Calculated properties

- amorphous In-Ga-Zn oxide (In:Ga:Zn = 1:3:6), O atom (bonded to 1 Ga and 2 Zn; to 1 Ga and 3 Zn without the defect; 1.42 Å from the defect) at an O vacancy (charge +2; the missing O was bonded to 1 Ga and 3 Zn; nearest metals Ga at 2.1 Å, Zn at 2.4 Å, Zn at 2.4 Å, Zn at 2.6 Å and Zn at 2.9 Å): LAK on r2SCAN geometries (remark: such values missed their lab check; a learned potential made the glass; includes a lasting rearrangement of the glass) NQCC C_Q for ¹⁷O 4.17 MHz
- tetragonal HfSiO4 [No. 141], substitutional F impurity at the O site, charge 0, spin 1/2, about Cs symmetry, nucleus: F with 2 Hf at 2.09 to 2.24 Å and 1 O at 2.39 Å, part of the defect, 2.56 Å from the atom with the most spin: HSE06 (remark: this charge is never the stable one; in a test radical the isotropic part was over 25% off the all-electron value) a_iso(¹⁹F) -1.25 MHz, anisotropic ¹⁹F hyperfine constant b (A∥ = a + 2b) 1.59 MHz
- hydrogen-passivated germanium (001) surface with 2×1 periodicity, reaction SiH2Cl2(g) + H* → SiH2Cl* + HCl(g) (exchange with a surface group; the two bonds swap partners) at a surface Ge atom, slab model with a 2.56 nm² lateral cell: transition-state theory on HSE06-D3(BJ)//r2SCAN+rVV10 (remark: not checked against measurements) log10(rate/s⁻¹) per free site from the gas at 1 Torr, 300 °C -9.0, log10(rate/s⁻¹) per free site from the gas at 1 Torr, 400 °C -7.3, log10(rate/s⁻¹) per free site from the gas at 1 Torr, 500 °C -6.0, log k (base 10, s⁻¹) referenced to the adsorbed state, T = 300 °C -1.5, log k (base 10, s⁻¹) referenced to the adsorbed state, T = 400 °C 0.7, log k (base 10, s⁻¹) referenced to the adsorbed state, T = 500 °C 2.3
- B2 YIn [Pm-3m]: r2SCAN + Boltzmann transport with electron-phonon scattering (remark: this method missed its lab check on Hall coefficients for a constant mean free path) ordinary Hall coefficient for ω_cτ ≪ 1 at 295 K (R_H < 0 for electrons) -7.94 ×10⁻¹⁰ m³/C, lattice-scattering-limited Hall mobility at 295 K 28 cm²/Vs
- B2 AlRu: LAK (remark: not checked against measurements) ρ₀λ product (constant mean free path approximation) 5.58 ×10⁻¹⁶ Ω m²
- cubic intermetallic ScAl [No. 221], Al on Sc's site paired with one Sc vacancy: r2SCAN (remark: this method missed its lab check on diffusion in compounds) effective energy of formation of the defect at 300 °C, stoichiometric crystal 1.63 eV
- an adlayer of TiCp on Al-terminated γ-TiAl(110), 1.37 nm² cell: rev-vdW-DF2 (remark: at best metastable in rev-vdW-DF2) electron work function at a surface coverage of 5.1 nm⁻² 3.05 eV, Δq_Bader per adsorbate (mean, negative for electron gain) at 5.1 nm⁻² 0.05 e
- tetragonal intermetallic Ru2Al3 [No. 139], randomly placed Ru atoms on Al sites, concentration 10% on the aluminum sublattice, 6.0 per 100 sites overall: PBEsol minimum interatomic distance r_min for Ru-Ru pairs 2.45 angstrom, shortest Ru–Al distance 2.46 angstrom, minimum interatomic distance r_min for Al-Al pairs 2.63 angstrom
- IrAl [Pm-3m], free-standing 0.45 nm thick (100) film, 3 atomic layers, both faces Al-terminated: PBEsol + non-self-consistent spin-orbit coupling on rescaled r2SCAN geometries density of states at the Fermi level 0.685 states/(eV atom)
- non-crystalline InGaZnO4, Ga atom (bonded to 5 O; 2.93 Å from the defect) at interstitial H (charge -1; as H on metal; nearest metals Zn at 1.7 Å, Ga at 1.8 Å, Zn at 2.7 Å, Ga at 2.9 Å and Zn at 3.0 Å): r2SCAN (remark: not checked against measurements; a learned potential made the glass; usually not the lowest form at this charge; without the cell's charged background, about 0.2 eV higher per unit of positive charge; with the core hole its sign may differ) Ga 1s binding energy shift without final-state effects, relative to the Ga average in the defect-free film 0.17 eV, initial-state Ga 1s core-level binding energy shift relative to the same atom in the defect-free structure 0.05 eV
- the reaction HF* → F* + H* on Si-terminated TaSi2(10-12): harmonic transition-state theory on rev-vdW-DF2 (remark: this method missed its lab check on barriers) log10 of the forward rate coefficient in s⁻¹ at 200 °C 10.8, log10 of the forward rate coefficient in s⁻¹ at 300 °C 10.8, log10 of the forward rate coefficient in s⁻¹ at 400 °C 10.9, 300 °C reverse rate constant per site at unit coverages, log10(k/s⁻¹) 0.3, log10 of the reactive uptake coefficient per gas-surface collision at T = 300 °C -1.2
- model native oxide of Mo: a-MoO3, 4.1 OH nm⁻², H2 adsorbed, 1.46 nm² of surface per supercell: HSE06-D3(BJ)//r2SCAN+rVV10 (remark: not checked against measurements; one patch of a glass that a learned potential made) adsorption energy for molecular (undissociated) adsorption, negative if favourable -0.16 eV
- CH3CH2OH* → CH3CH2O* + H* on ethylbenzene-precovered Ru(0001) (1.3 molecules/nm²), 1.59 nm² cell, PhEt: ethylbenzene: harmonic transition-state theory on r2SCAN+rVV10//rev-vdW-DF2 (remark: the same calculation in rev-vdW-DF2 missed its lab check on clean surfaces' barriers; any barrier to entering the layer is left out) log10 of the reactive sticking probability at 300 °C, assuming no blocking by the layer -1.0
- monoclinic ZrO2 [No. 14], F in an interstitial position neighboring H in an interstitial position, charge -1, spin 1/2, about C1 symmetry, nucleus: Zr with 7 O at 2.11 to 2.30 Å and 1 H at 2.43 Å, with the most spin: HSE06 (remark: this charge is never the stable one) spin-up minus spin-down electron count in the atom's Voronoi cell 0.397 electrons, spin-up minus spin-down s occupation in the atom's PAW sphere 0.030 electrons, site-projected net spin of p character (PAW sphere) -0.001 electrons, N_d↑ − N_d↓ in the atom's PAW sphere 0.297 electrons, f component of the site's PAW-sphere spin magnetisation 0.001 electrons
- interstitial oxygen in a monoclinic HfO2(001) stack between TiN(111) electrodes, in the electrode, 3.5 Å from interface 1, 6.3×10¹³ cm⁻²: r2SCAN (remark: one site in one model; the defect moves or rebonds away from this site; only metastable here; only its sign was checked against measurements) ΔSBH for electrons (positive = increase in effective work function) 0.01 eV
- Ti-site co-substituted α-PbO2-type TiO2 (1 Ga + 1 V, 8-f.u. cell), space group P1, fully optimized lattice, most stable atomic arrangement found: HSE06 on r2SCAN+rVV10 geometries (remark: not checked against measurements; the α-PbO2-type cell's phonons weren't tested) computed bandgap energy 3.58 eV